Simulation summary

an adlayer of CH on Al/Cu-terminated θ-CuAl2(101) (1.41 nm² cell) was studied in rev-vdW-DF2 (remark: the surface itself rearranges; may be far too high, as forms that rebuild the surface were set aside), where its eΦ at an adsorbate coverage of 8.5 per nm² equals 4.11 eV, its q_Bader per adsorbate (average, 8.5 nm⁻²) equals -1.92 e, its eΦ at an adsorbate coverage of 9.2 per nm² equals 3.94 eV and its q_Bader per adsorbate (average, 9.2 nm⁻²) equals -1.90 e. Al on Ga's site with added F near the interface of amorphous SiO2 on amorphous InGaZnO4 (model 2) (6.4 Å into the amorphous InGaZnO4 from interface 1) was studied in HISS (remark: one site in one model; the passivant doesn't stay bonded at the defect; includes a wider rearrangement of the stack; the same calculation in HSE06 missed its lab check), where its Fermi level above the amorphous InGaZnO4 VBM at which charge states +1 and -1 have equal formation energy equals 1.87 eV. cubic BN (F-43m) with O on 1.56% of the N sites (1.3×10²¹ cm⁻³) (periodic array of neutral dopants, at the undoped r2SCAN lattice, no spin-orbit coupling) was studied in LAK on r2SCAN geometries (remark: not checked against measurements), where its n/N_D equals 1. Within DFT (PBEsol), O2Si in P4_2/mnm, #136 (rutile-type structure, in tension along [001], other stresses relaxed) (remark: the same calculation in r2SCAN missed its lab check; in r2SCAN an instability sets in before the peak) is found to have a tensile σ_ideal (first true-stress peak) of 63.0 GPa. Within r2SCAN+rVV10//rev-vdW-DF2, the reaction cyclo[C(CH)CCCHCH]* → CHC(C)CHCHC* on Al-terminated Ni2Al3(10-11) (remark: not checked against measurements) is found to have a reaction energy with each species adsorbed separately of 0.30 eV. Within DFT (r2SCAN), Se replacing N at a screw-type threading dislocation with a c-type Burgers vector in AlN in P6_3mc, #186 (Burgers vector [0001], line along [0001], lowest core structure found, one defect per 10.0 Å of line) (remark: not checked against measurements) is found to have a (+1/0) transition level above the bulk valence band maximum for the defect at the dislocation core of 3.29 eV and a +1/0 charge-state transition energy in the bulk crystal, away from the dislocation, referenced to the bulk valence band edge of 4.60 eV. the second transition state in the aqueous cleavage of the Si-N bond of SiF3-NHSiF3 (a cluster model of silicon nitride) by F⁻ (3 further explicit waters, etchant at 1 mol/L, associative path; at this point: Si-O forms) was studied in ωB97M-V/SMD//B3LYP-D4, where its Si-N WBO (bond to leaving group) equals 0.67, its q_IAO(central Si) equals 2.00 e, its IAO-derived partial atomic charge on the N being displaced equals -1.22 e and its forming-bond Si–O Wiberg index equals 0.09. Within DFT (r2SCAN), Cl at a vacancy trap on the Ta sublattice of B2Ta in P6/mmm, #191 (Cl next to 10 B and 2 Ta) (remark: the real crystal is probably full of vacancies, unlike this ideal one) is found to have a d_min(Cl-B) of 2.22 Å, a d_min(Cl-Ta) of 2.47 Å and a Cl offset from the closest perfect-lattice Ta position (a vacancy) of 0.69 Å. Within r2SCAN on HSE06 geometries, P on Si's site next to a vacancy of Zr in ZrSiO4 in I41/amd (charge 0, spin 1/2, about C1 symmetry, nucleus: Zr with 8 O at 1.97 to 2.38 Å, 2.38 Å from the atom with the most spin) (remark: this charge is never the stable one; the isotropic part lacks core polarization; in a test radical the isotropic part was over 25% off the all-electron value) is found to have a b(⁹¹Zr) (axial hf coupling, A∥ = a + 2b) of 0.41 MHz. Ca incorporated on the Ga sublattice (Ca(Ga)) in monoclinic Ga2O3 (charge +1, spin 1, on the Ga site with 6 O at a mean 2.00 Å, about C1 symmetry, nucleus: Ca with 6 O at 2.16 to 2.31 Å, part of the defect, 2.31 Å from the atom with the most spin) was studied in PBEsol on HSE06 geometries (remark: the isotropic part lacks core polarization), where its ⁴³Ca Fermi-contact hyperfine constant equals 1.52 MHz and its anisotropic ⁴³Ca hyperfine constant b (A∥ = a + 2b) equals -0.12 MHz. Within r2SCAN+rVV10 on rev-vdW-DF2 geometries, an ordered monolayer of the thiol C6H5F9S (R-SH → RS* + ½ H2, R = 1H,1H,2H,2H-perfluorohexyl) on unmodified copper (100) (remark: this kind of calculation missed its lab check; without the metal adatoms that real thiolates bind) is found to have a surface density that minimises the energy per adsorbed molecule (2.25, 2.63 and 3.16 compared) of 2.25 molecules/nm². a perfect crystal of hcp Ru (pulled normal to (11-22) at 0 K with the lateral lattice held and no shear, in its smallest cell, which allows no slip, tension positive) was studied in DFT (PBEsol), where its axial stress at an applied strain of 18% equals 50.7 GPa, its axial stress at an applied strain of 21% equals 50.8 GPa, its axial stress at an applied strain of 21.75% equals 50.6 GPa, its axial stress at an applied strain of 22.5% equals 50.4 GPa, its axial stress at an applied strain of 24% equals 49.7 GPa and its axial stress at an applied strain of 27% equals 47.9 GPa. A Ta atom (in F5Ta; bonded to 5 F, and to Cl of the surface) of reacted TaF5 (turned into ClF5Ta (with Cl from the slab, on Si)) on dimerized Si(100) (2×1) with a monolayer of Cl, one on each dimer atom (coverage 0.85 per nm²) was studied in r2SCAN+rVV10 (remark: other products may be lower), where its Ta-F bond length (min) equals 1.83 Å, its largest bonded Ta–F distance equals 2.31 Å, its distance from adsorbate Ta to the bonded surface Cl atom equals 2.32 Å and its height relative to the topmost heavy atom of the surface before adsorption equals 1.8 Å. A Zn atom (bonded to 3 O; 3.58 Å from the defect) at an O vacancy (charge 0; the missing O was bonded to 2 Ga and 1 Zn; nearest metals Ga at 1.5 Å, Ga at 1.7 Å, Zn at 2.0 Å, Zn at 3.5 Å and Ga at 3.6 Å) in a-InGaZnO (In:Ga:Zn = 1:1:2) was studied in HSE06 on r2SCAN geometries (remark: such values missed their lab check; a learned potential made the glass), where its ⁶⁷Zn NMR quadrupolar coupling parameter C_Q equals 54.1 MHz. Within PBE0-D3(BJ)//ωB97X-D3(BJ), the protonolysis reaction MoI4 + HN(CH3)2 → Mo(N(CH3)2)I3 + HI in the gas phase (remark: the same calculation in ωB97M-V missed its lab check on transition metals' reaction enthalpies) is found to have a ΔH_r(T = 298 K) of 21.1 kJ/mol. Within LAK on r2SCAN geometries, an O atom (bonded to 2 In and 1 Ga; 2.53 Å from the defect) at interstitial H (charge -1; as H on metal; nearest metals In at 1.7 Å, Ga at 2.7 Å, In at 2.8 Å, Ga at 2.8 Å and Ga at 3.4 Å) in non-crystalline In-Ga oxide of metal composition In:Ga = 1:1 (remark: such values missed their lab check; a learned potential made the glass; usually not the lowest form at this charge) is found to have a nuclear quadrupole coupling constant C_Q of ¹⁷O of 4.93 MHz.